| Crystal | System | Theory | Remark | Result |
|---|---|---|---|---|
| bare Mo(110) surface | bis(ethylbenzene)molybdenum adsorbed on a full inhibitor layer of 3-hexyne (bound by hexyne → C6H9* + ½ H2; 3.3 per nm²), 1.54 nm² supercell | transition-state theory on rev-vdW-DF2//r2SCAN+rVV10 | not checked against measurements; a structure isn't fully relaxed; with estimated vibrations | molecular desorption activation energy from the local Arrhenius slope at 250 °C 0.61 eV; lg(k_des/s⁻¹), molecular desorption, T = 150 °C 11.1; lg(k_des/s⁻¹), molecular desorption, T = 250 °C 12.6 |
| amorphous SiO2 with 4.1 OH per nm² | H2 adsorbed on a full inhibitor layer of pivalic acid (bound by tBuCOOH + OH* → C5H9O2* + H2O; 2.8 per nm²), 1.45 nm² cell | transition-state theory on HSE06-D3(BJ)//r2SCAN+rVV10 | r2SCAN+rVV10 missed its lab check on layers' densities and losses; one patch of a glass that a learned potential made; the slab has a lower form | molecular desorption activation energy from the local Arrhenius slope at 250 °C 0.04 eV; lg(k_des/s⁻¹), molecular desorption, T = 150 °C 12.1; lg(k_des/s⁻¹), molecular desorption, T = 250 °C 12.2; lg(k_des/s⁻¹), molecular desorption, T = 350 °C 12.3; lg(k_des/s⁻¹), molecular desorption, T = 450 °C 12.3 |